{"formula": "K5AlO4", "sg": "Pmmn", "case": "no spin", "xc": "r²SCAN", "formation energy per atom [eV atom⁻¹]": -1.83}
{"formula": "BaSrAg2", "sg": "P4/nmm", "xc": "r2SCAN+rVV10", "formation energy per atom [eV atom⁻¹]": 0.01}